Formula; Space group; Case; Theory; Remark; E_form [eV atom⁻¹]
Mo3 Se5 Te1; -; 2D sheet; WC; -; -0.63
Hf1 O8 Ti2 W1; P2; -; DFT (r2SCAN); doubtful: it includes the strain energy of another functional's geometry; -3.07